Computed values

G₀W₀@r²SCAN gives LiBO2 (Pna21) a calculated least direct gap by G0W0 with spin-orbit coupling of 11.99 eV and a calculated excess of the least direct gap over the band gap by G0W0 with spin-orbit coupling of 0.40 eV.